Computed values

Q: What does r2SCAN+rVV10 give for YInB2N4 (Cm) (at 10 GPa)?
A: The calculated VBM–CBM gap is 1.20 eV.